First-principles data

With r2SCAN+U, we obtain for Cu$_{3}$TcO$_{4}$ [P-43m] a net magnetic moment per magnetic atom with unconstrained spin directions of 0.00 μ_B.
With DFT (r2SCAN), we obtain for LaTaTcO$_{6}$ [C2/m] a net magnetic moment per magnetic atom with unconstrained spin directions of 0.00 μ_B.
Calculations on FeMoO3 [P63/mmc] with r2SCAN+U yield a net magnetic moment per magnetic atom with unconstrained spin directions of 0.00 μ_B.
Calculations on Ca$_{2}$Ru$_{2}$O$_{7}$ [Ima2] with DFT (r2SCAN) yield a net magnetic moment per magnetic atom with unconstrained spin directions of 0.00 μ_B.